## rhombohedral potassium hexafluorophosphate in R3̄, rhombohedral
r²SCAN results
F_vib including zero-point energy at 50 K: 70 meV per atom
F_vib including zero-point energy at 100 K: 67 meV per atom
F_vib including zero-point energy at 200 K: 54 meV per atom
F_vib including zero-point energy at 298 K: 33 meV per atom
F_vib including zero-point energy at 600 K: -64 meV per atom
F_vib including zero-point energy at 1000 K: -246 meV per atom

## CrB-type scandium monosilicide
r²SCAN results
Drude plasma frequency in the a direction: 2.4 eV
ħω_p,b: 2.9 eV
plasma frequency ω_p along c: 5.8 eV